First-principles data

Within HSE06 + SOC, electrons as charge carriers in monoclinic ZnAgAsS3 (Cc) is found to have an absolute Seebeck coefficient S(T = 300 K) at doping level N = 1e+18 cm⁻³ of -527 uV/K, an absolute Seebeck coefficient S(T = 300 K) at doping level N = 1e+19 cm⁻³ of -338 uV/K, an absolute Seebeck coefficient S(T = 300 K) at doping level N = 1e+20 cm⁻³ of -191 uV/K and an absolute Seebeck coefficient S(T = 300 K) at doping level N = 1e+21 cm⁻³ of -83 uV/K.